r²SCAN+rVV10 run on CaGe2Ni2 (I4/mmm) finished: bulk modulus = 101 GPa
r2SCAN run on BeF4K2 (Pnma) finished: bulk modulus = 36 GPa
r2SCAN run on Ca4ZnO5 (I4) finished: bulk modulus = 116 GPa
r2SCAN run on ordered Zr0.125Ti0.875N (Fm-3m) finished: bulk modulus = 290 GPa
r2SCAN run on AlCaRh (Pbcm) finished: bulk modulus = 72 GPa
r2SCAN run on Al4Fe5Si (C2/m) finished: bulk modulus = 100 GPa
r²SCAN+D4 run on S10SbTa2 (P21212) finished: bulk modulus = 12 GPa
r²SCAN+rVV10 run on NaH3Se2O6 (P21/c) finished: bulk modulus = 28 GPa